crystal & space group & theory & result \\
\hline
Zr3NbPd2 & P4/mmm, tetragonal & DFT (r2SCAN) & hyperbolic spectral bandwidth Δ(ħω) 0.00 eV; average imaginary part of the interband relative permittivity (800–2500 nm) 60 \\
Sr2Ag(AsO4)2 & C2/m, monoclinic & DFT (r2SCAN) & Vzz(Ag) -4.79 ×10²¹ V/m²; EFG asymmetry parameter η at the Ag site 0.92; Vzz(Sr) -6.20 ×10²¹ V/m²; EFG asymmetry parameter η at the Sr site 0.97; Sr quadrupolar coupling constant CQ (absolute value) 45.7 MHz; highest-frequency Sr NQR line 7.01 MHz \\
C2H7N3O3 & Pna21 & r2SCAN+rVV10 shifted to the HSE06 gap & static refractive index n(0) 1.75; ion-clamped dielectric constant 3.07; optical constant n at 589 nm 1.81; long-wavelength refractive-index anisotropy 0.434; double refraction for 589 nm light 0.520; Abbe number 17 \\
Bi9Si6O26 & P1, triclinic & DFT (r2SCAN) & theoretical energy gap 0.96 eV \\